DFT results

a-SiO₂, surface OH number density = 4.1 per nm², etch step (*O)2Si(OH)2 + HF(g) → (*O)SiF(OH)2 + *OH (HF breaking the Si-O back bond), Si site, starting Si-O bonds (Å): 1.60, 1.63, 1.64, 1.64, cell 1.45 nm²
functional: ωB97M-V//r2SCAN+rVV10 with a CCSD(T) cluster correction
remark: r2SCAN+rVV10 missed its lab check on barriers; one patch of a glass that a learned potential made; one site of one small amorphous model; the surface is metastable, as it has a lower form
E(TS) − E(adsorbed state): 1.20 eV
energy of the TS referenced to the separated reactants: 0.59 eV

mono-H-terminated Si(100)-(2×1) (one H bonded to each dimer atom), etch step (*Si)2SiF2 + HF(g) + HF(g) → (*Si)SiF3 + *SiH + HF(g) (HF breaking the Si-Si back bond, with a second HF as the proton's relay; once the site has reacted with 1 HF), 1.18 nm² surface cell
functional: r2SCAN+rVV10
remark: this method missed its lab check on barriers; other bonds change too
E(TS) − E(adsorbed state): 1.53 eV
energy of the TS referenced to the separated reactants: 0.82 eV
reverse activation barrier relative to the adsorbed products: 2.35 eV